formula; space group; system; theory; remark; result
La1 Mn1 N1 Si1; P4/nmm; -; LDA; without LO-TO splitting; ω_max(Γ) 733 cm⁻¹
Si1 Te3; P4/mmm; -; r2SCAN; -; B_0 54 GPa
Co1 Fe2 Ni4 Pt1; P4/mmm; -; r2SCAN; -; total magnetic moment per atom 1.41 μB/atom
Eu2 H6 Mn1; P-3m1; -; MACE-MPA-0 (machine-learned potential); -; B_0 44 GPa
Cu3Al2GaSe6; C2; -; rVV10; doubtful: the cells may differ in a second way, such as a distortion that only some of them made, so their differences needn't come from the stated change; computed minimum vertical band gap 0.585 eV
Co1 Ta15; Cmmm; -; HSE06; doubtful: it includes the strain energy of another functional's geometry; formation energy 0.05 eV/atom
Mo2As2P; Imm2; Imm2 order with 30% unlike pairs; PBEsol; -; formation energy -0.34 eV/atom
As3 N1 Ru2; Pm; -; PET-MAD-S 1.6 (machine-learned potential); without LO-TO splitting; ω_max(Γ) 484 cm⁻¹
C2 Mn4 Nb1 Pt1; Immm; -; PBEsol+DMFT; -; computed electronic band gap 0.00 eV
KMn2S2; I4/mmm; -; r2SCAN; doubtful; total magnetic moment per atom 0.94 μB/atom
Rb3AsS4; I-43m; -; PET-MAD-S 1.6 (machine-learned potential); -; lowest zone-center optical phonon frequency (negative if imaginary) 46.55 cm⁻¹
Ag3 Hf1 Na1 Te4; P-43m; -; PBEsol; -; B_0 32 GPa
Li1 Na2 P1 Se4; I-4; -; r2SCAN; -; "optical absorption threshold at 10 per micron 3.539 eV; reflectivity at 589 nm 17.86 %; refractive index at 589 nm 2.464; k (589 nm) 0.017; refractive index at 193 nm 2.161; k (193 nm) 1.068"
La1 O1 S1; Cmce; +3.6% shear strain between [100] and [001]; evGW0@r2SCAN; -; computed minimum vertical band gap 4.119 eV
Mn4Co2GaSi; P-4m2; +2.4% biaxial strain in the (001) plane, other dimensions held; PBEsol; doubtful; total magnetic moment per atom 0.62 μB/atom
Na4AuI2Cl; P-1; -; PBEsol; -; atomic volume 28.6 Å3/atom